DFT results

Within SevenNet-l3i5 (machine-learned potential), ZrVNi2Ge4 [P4mm] is found to have a lowest ω_opt(Γ) (< 0 if imaginary) of 79.41 1/cm.
Within r2SCAN, tetragonal Ag₃LaZr₂ [P4/mmm] is found to have a volumetric mass density of 7.971 g/cm^3, a ⟨d_NN⟩ of 3.012 Å, a length of lattice vector a of 3.599 Å, a c lattice constant of 10.37 Å and a mean distance d_avg of the 12 nearest atoms from the Ag site of 3.194 Å.
Within QSGW, monoclinic CoCl₃ [C2/m] is found to have a calculated bandgap of 4.59 eV.
hexagonal MnGeN₂ [P6₃/mmc] was studied in SevenNet-l3i5 (machine-learned potential), where its lowest ω_opt(Γ) (< 0 if imaginary) equals -153.2 1/cm.
Within DSH, MgCd3Zn2S6 [P3m1] is found to have a calculated direct band gap of 3.044 eV.
triclinic C₁₄H₁₄Cl₂CdN₂O [P-1] was studied in HSE06+D3, where its calculated bandgap equals 2.88 eV.
rhombohedral In₄AlPSb₄ [R3m] was studied in r2SCAN, where its volumetric mass density equals 5.197 g/cm^3, its ⟨d_NN⟩ equals 2.720 Å, its length of lattice vector a equals 4.485 Å, its c lattice constant equals 55.25 Å and its mean distance d_avg of the 4 nearest atoms from the Al site equals 2.655 Å.
Within rev-vdW-DF2, HfPt2Se6 [C2/m] is found to have an effective mass of electrons of 0.50 mₑ.
Within SG4, In4AlN4As [R3m] is found to have a volume of 16.4 Å³/atom.
Within r2SCAN, monoclinic Mg₂CdO₃ [P2/m] is found to have a median energy of optical transitions of 9.800 eV.
Within PBEsol, Fe3PO7 [R3m] (on the lattice of Ni3PO7) is found to have a magnetic moment of 0.66 Bohr magnetons per atom.
Within r2SCAN, ZrTiMn2Cu8Ga4 [I4/mmm] is found to have a magnetic moment of 0.53 Bohr magnetons per atom.